At the LDA level, Gd2RuMnO6 (Fm-3m) (on the lattice of La2RuMnO6) shows a maximum spin magnetic moment on a single atom of 6.767 Bohr magnetons.
According to GGA-PBE, CdCo4MgO6 (#156) has a maximum spin magnetic moment on a single atom of 2.538 Bohr magnetons.
According to HSE, ClCuF (#216) has a maximum spin magnetic moment on a single atom of 0.527 Bohr magnetons.
According to HSE, AlF7Na2Ni weberite ([100], [001] shear strain component = +3.6%) has a maximum spin magnetic moment on a single atom of 1.759 Bohr magnetons. Experimentally, unstrained AlF7Na2Ni (phase not stated) has an ordered moment of 1.1 μB (for Ni, 4.2 K, neutron diffraction).
At the LDA level, MnAl (Pm-3m) (on the lattice of MnFe) shows a maximum spin magnetic moment on a single atom of 1.500 Bohr magnetons. Measurements on unstrained MnAl (τ, P4/mmm) find an ordered moment of 1.94 μB (for Mn).
According to GGA-PBEsol, Dy2IrNi (Fm-3m) (+1.5% uniaxial strain along [001]) has a maximum spin magnetic moment on a single atom of 4.691 Bohr magnetons.
At the r²SCAN level, Li3Co4BiO8 (C2/m) shows a maximum spin magnetic moment on a single atom of 2.610 Bohr magnetons.
At the GGA-PBE level, K3CoF6 (Fm-3m) (+1.5% biaxial strain in the (001) plane) shows a maximum spin magnetic moment on a single atom of 3.210 Bohr magnetons.